First-principles data

Cu2ZnSnS4 (space group I-4), P substituting for Zn, 1 in 4; r²SCAN+rVV10; energy of substitution: 3.75 eV
B₄NP₂As (space group Cm); HISS; N(E) within ~0.4 eV of EF: 0.011 states/eV per atom
In4GaAlSb6 (space group Pmm2), Mg substituting for In (site 2 of 4), 1 in 8; r²SCAN+rVV10 (remark: doubtful); energy of substitution: -0.53 eV
NiPdAl₂Pb₂ (space group P-4m2); RPA@r²SCAN; energy relative to the composition-weighted average of NiAlPb and PdAlPb in their F-43m forms: -3.599 meV/atom
HfTi3Cu2 (space group P4mm), neutral Hf-on-Cu antisite (13-fold site), 24-atom cell, from the pure elements; OFR2 (remark: doubtful: it includes the strain energy of another functional's geometry); formation enthalpy: 1.91 eV
TaSnSSe3 (space group P3m1), neutral Sn-on-S antisite, 24-atom cell; r²SCAN+D3(BJ); N(E) within ~0.4 eV of EF: 0.334 states/eV per atom
ZnSnSiO₅ (space group Amm2), neutral point defect Zn_Sn, 48-atom cell; WC; net spin magnetisation per cell: 1.997 μ_B; maximum local spin moment: 0.478 μ_B
Ca3Ag4Al7 (space group P-1), neutral Ag vacancy (9-fold site), 28-atom cell; DFT (r2SCAN); average outward breathing displacement of the defect's nearest neighbours: 0.009 angstrom; greatest distance moved by any host atom: 0.239 angstrom